Simulation summary

We ran r2SCAN on orthorhombic GaRh5Ta4 (Pmmm) and found that its absorption of a small sphere in water (400 to 700 nm) is 12 μm²/μm³ and its absorption of a small sphere in water (700 to 1350 nm) is 5.3 μm²/μm³.